{"formula": "Rh in place of one Al atom in the top plane of the Al-terminated θ-CuAl2(001) surface", "case": "Rh relaxes off the site", "xc": "rev-vdW-DF2", "perpendicular height of rhodium measured from the outermost atoms of the clean surface [Å]": -0.45, "off-centre displacement of the rhodium atom [Å]": 1.00, "Rh–Al nearest-neighbour distance [Å]": 2.41, "Rh–Cu nearest-neighbour distance [Å]": 2.73, "q_Bader(Rh) [e]": -2.07, "maximum relaxation distance of any host atom [Å]": 0.65}
{"formula": "one Rh atom filling a single Ni vacancy 0.7 Å beneath the Si-terminated (111) facet of NiSi₂", "xc": "rev-vdW-DF2", "perpendicular height of rhodium measured from the outermost atoms of the clean surface [Å]": -0.64, "off-centre displacement of the rhodium atom [Å]": 0.08, "Rh–Si nearest-neighbour distance [Å]": 2.39, "q_Bader(Rh) [e]": -1.45, "maximum relaxation distance of any host atom [Å]": 0.08}